First-principles data

At the TASK level, a Ge vacancy near the interface of SiO2 on Si0.75Ge0.25(110) strained to Si (6.8 Å into the Si0.75Ge0.25 from interface 1, at a site bonded to 1 Ge + 3 Si) (remark: one site in one model; shallow levels aren't counted; a nearby site is lower; a lower state of another sort isn't counted) shows a thermodynamically stable charge state for E_F at the Si₀.₇₅Ge₀.₂₅ valence band maximum of 0.00 e and a stable charge q at the Si₀.₇₅Ge₀.₂₅ conduction-band edge Fermi level position of -2 e.